Computed values

At the r²SCAN on HSE06 geometries level, the Fe–Be complex (Fe_{Ga}–Be_{Ga}) in α-GaN (q = -1, S = 5/2, approximately C1 symmetry) shows a total net spin on beryllium atoms of 0.01 electrons, a total net spin on iron atoms of 3.99 electrons, a total net spin on gallium atoms of 0.12 electrons and a total net spin on nitrogen atoms of 0.87 electrons.

According to HSE, Be on C's site next to Sn on C's site in C (Fd-3m) (charge -1, spin 1/2, about C3v symmetry) has a total net spin on beryllium atoms of 0.22 electrons, a total net spin on carbon atoms of 0.57 electrons and a total net spin on tin atoms of 0.21 electrons.

At the DD-PBE0 on HSE06 geometries level, the Ge–Be complex (Ge_{Ga}–Be_{Ga}) in monoclinic Ga2O3 (charge state +1, total spin 1/2, Ga sites with CN = 4 (avg. Ga–O 1.84 Å) and CN = 4 (avg. 1.84 Å), point group ≈ C1) shows a total net spin on beryllium atoms of -0.01 electrons, a total net spin on gallium atoms of -0.01 electrons, a total net spin on germanium atoms of 0.00 electrons and a total net spin on oxygen atoms of 1.02 electrons.

According to DD-PBE0 on HSE06 geometries, a Be-on-C substitution in 4H-SiC (P63mc, no. 186) (4H, k site of the C sublattice, charge state -1 with S = 1/2, near-Cs symmetry) has a total net spin on beryllium atoms of 0.31 electrons, a total net spin on carbon atoms of 0.32 electrons and a total net spin on silicon atoms of 0.38 electrons.